DFT results

With HISS, we obtain for Pb(As) in LaPtAs in P63/mmc (substituted fraction x = 1/12) a density of electronic states g(E) within roughly 0.4 eV on either side of the Fermi level of 0.152 states/eV per atom.
Calculations on NbMoWSe6 in Cm with TM yield a density of electronic states g(E) within roughly 0.4 eV on either side of the Fermi level of 0.383 states/eV per atom.
Calculations on MgLaPtIn3 in Pmma with PBEsol+SOC yield a density of electronic states g(E) within roughly 0.4 eV on either side of the Fermi level of 0.374 states/eV per atom.
Calculations on MgHfAl2 in P4/mmm with HSE03 yield a density of electronic states g(E) within roughly 0.4 eV on either side of the Fermi level of 0.290 states/eV per atom.
Calculations on Sc7As2Te2 in Imm2 with r²SCAN (remark: doubtful: the average over energy may be far from the value at the Fermi level itself, and can even change the other way) yield a density of electronic states g(E) within roughly 0.4 eV on either side of the Fermi level of 0.864 states/eV per atom.
With GGA-PBEsol, we obtain for Ta2Mn in I4/mmm a density of electronic states g(E) within roughly 0.4 eV on either side of the Fermi level of 0.466 states/eV per atom.
With HSE, we obtain for Mo3CP in Cmcm a density of electronic states g(E) within roughly 0.4 eV on either side of the Fermi level of 0.519 states/eV per atom.
Calculations on P(C) (site 1 of 2) in Nb2VCN2 in Pm (substituted fraction x = 1/4) with optB88-vdW yield a density of electronic states g(E) within roughly 0.4 eV on either side of the Fermi level of 0.465 states/eV per atom.
Calculations on CuAu11Si2 in Cm (widely separated impurity pair) with rMS-RPBEl yield a density of electronic states g(E) within roughly 0.4 eV on either side of the Fermi level of 0.314 states/eV per atom.
With rev-vdW-DF2, we obtain for HfTi3Ge2Si6 in C2 a density of electronic states g(E) within roughly 0.4 eV on either side of the Fermi level of 0.354 states/eV per atom.
With GGA-PBEsol, we obtain for Sc substituting for Ti (12-fold site) in Ti5Co2 in P-1 (1 in 20) a density of electronic states g(E) within roughly 0.4 eV on either side of the Fermi level of 1.073 states/eV per atom.
With DFT-LDA, we obtain for V(Ga)^× in ScHfPd4Ga2 in P-6m2 (32 atoms/cell) a density of electronic states g(E) within roughly 0.4 eV on either side of the Fermi level of 0.543 states/eV per atom.
With GGA-PBEsol, we obtain for Fe4Ir7Ni in P-3m1 a density of electronic states g(E) within roughly 0.4 eV on either side of the Fermi level of 1.157 states/eV per atom, a spin polarization around the Fermi energy of 7.57 % and a largest single-site spin moment (m_max) of 2.297 μB.
Calculations on Ni substituting for Cu in Ti2CoCu in Fm-3m (1 in 8) with SG4 yield a density of electronic states g(E) within roughly 0.4 eV on either side of the Fermi level of 1.198 states/eV per atom.
With r²SCAN, we obtain for Co(Pt) (8-fold site) in Pt2AuZn7 in P3m1 (substituted fraction x = 1/6) a density of electronic states g(E) within roughly 0.4 eV on either side of the Fermi level of 0.345 states/eV per atom.
Calculations on Pt2Pd9Cu in P4/mmm with DFT-LDA yield a density of electronic states g(E) within roughly 0.4 eV on either side of the Fermi level of 1.527 states/eV per atom.
With SCAN+rVV10, we obtain for SrLa3Al8 in P3m1 a density of electronic states g(E) within roughly 0.4 eV on either side of the Fermi level of 0.575 states/eV per atom.
Calculations on Br(Se) (site 3 of 5) in NbW3Se5Te3 in P3m1 (substituted fraction x = 1/15) with rVV10 yield a density of electronic states g(E) within roughly 0.4 eV on either side of the Fermi level of 0.448 states/eV per atom.
With r²SCAN, we obtain for CaScCu2Ga2 in P-3m1 a density of electronic states g(E) within roughly 0.4 eV on either side of the Fermi level of 0.460 states/eV per atom.
Calculations on Sr16Cu15Pd in P-6m2 with r2SCAN+SOC yield a density of electronic states g(E) within roughly 0.4 eV on either side of the Fermi level of 0.551 states/eV per atom.
With HSE12s, we obtain for HfPd9Bi2 in P4/mmm a density of electronic states g(E) within roughly 0.4 eV on either side of the Fermi level of 0.382 states/eV per atom.
With optB88-vdW, we obtain for W substituting for Hf (14-fold site) in Hf4NiGe4 in C2/m (1 in 12) a density of electronic states g(E) within roughly 0.4 eV on either side of the Fermi level of 0.417 states/eV per atom.
Calculations on Ta(Sr) (next to 6 Ba and 8 Sr) in Ba3Sr4 in I4/mmm (substituted fraction x = 1/20) with GGA-PBEsol yield a density of electronic states g(E) within roughly 0.4 eV on either side of the Fermi level of 1.502 states/eV per atom.
Calculations on RhNiZn2 in P4/mmm with r²SCAN yield a density of electronic states g(E) within roughly 0.4 eV on either side of the Fermi level of 0.396 states/eV per atom.
Calculations on Ti4Cu3Al in P4mm with WC yield a density of electronic states g(E) within roughly 0.4 eV on either side of the Fermi level of 0.598 states/eV per atom.
Calculations on a neutral Ag-on-Al antisite in Ag2Zn5Al in I4/mmm (32-atom cell) with r2SCAN+SOC yield a density of electronic states g(E) within roughly 0.4 eV on either side of the Fermi level of 0.258 states/eV per atom.
With SCAN+rVV10, we obtain for Nb(Si) in A15 Mo3Si (25% Nb substitution) a density of electronic states g(E) within roughly 0.4 eV on either side of the Fermi level of 0.520 states/eV per atom.
With r2SCAN+SOC, we obtain for IrIn6 in P4/mmm a density of electronic states g(E) within roughly 0.4 eV on either side of the Fermi level of 0.436 states/eV per atom.
With HSE, we obtain for Au(Ag) in MgAg2In in Fm-3m (substituted fraction x = 1/16) (remark: doubtful) a density of electronic states g(E) within roughly 0.4 eV on either side of the Fermi level of 0.194 states/eV per atom.
With HISS, we obtain for Lu(Y) (14-fold site) in Y5Ir3 in P63/mcm (substituted fraction x = 1/20) a density of electronic states g(E) within roughly 0.4 eV on either side of the Fermi level of 0.564 states/eV per atom.
With GGA-PBEsol, we obtain for Be substituting for Ag in L12 Pt3Ag in Pm-3m (1 in 8) a density of electronic states g(E) within roughly 0.4 eV on either side of the Fermi level of 0.825 states/eV per atom.
Calculations on Pt(Ir) in Sc3Ir3Ge2Si in P31m (substituted fraction x = 1/9) with r2SCAN+SOC yield a density of electronic states g(E) within roughly 0.4 eV on either side of the Fermi level of 0.335 states/eV per atom.